At the r2SCAN+rVV10 level, a (10-10)-oriented LiBa6ScTe4S6 surface (P-3) shows a surface energy per unit area of 0.39 J m⁻².